Within r²SCAN+rVV10, the band of the antisymmetric Hf-O stretch of OH bonded to two Hf (one mode per cell) at the reacting site after the step O-H* + HfCl4 → O-HfCl3* + HCl on amorphous HfO2 with 6.7 OH/nm² (1.2 nm² cell) (remark: such values missed their lab check in r2SCAN+rVV10; one small patch, and a learned potential made the glass; the product may have lower forms) is found to have a harmonic wavenumber of 519 cm-1. The Mg(Ga)–Be(i) pair in wurtzite GaN (P63mc, No. 186) (charge +1, Cs symmetry, local vibrational mode: the 3rd highest of 8, mostly of atoms other than the defect's Be, in a phonon gap) was studied in HSE06 at r²SCAN's lattice (remark: its lab check passed, but had no case like this), where its harmonic wavenumber equals 506 cm-1. A loss peak (mostly the umbrella of CH3 bonded to N) in the infrared difference spectrum (after less before, reacting groups only, field normal to the surface, 20 cm-1 line width) of the step NMe2* → NMe* + CH3* (earlier: NMe2 is adsorbed alone) on clean (0001) surface of ruthenium (1.0 nm² cell) was studied in r²SCAN+rVV10 (remark: such values missed their lab check in r2SCAN+rVV10; the product may have lower forms), where its harmonic wavenumber equals 1449 cm-1. The band of the bend of OH bonded to Al (the higher in wavenumber of 2 such; one mode per cell) at the reacting site before the step Al-O-H* + Hf(NMe2)4 → Al-O-Hf(NMe2)3* + HNMe2 (earlier: AlMe3 monomer binds at O-H and loses Me as CH4, then H2O replaces the grafted group's Me with OH, releasing CH4 (twice)) on α-cristobalite SiO2(101) with 4.9 single silanols per nm² (1.6 nm² cell) was studied in r²SCAN+rVV10 (remark: such values missed their lab check in r2SCAN+rVV10; less sure, as it couples to atoms that were held), where its harmonic wavenumber equals 703 cm-1.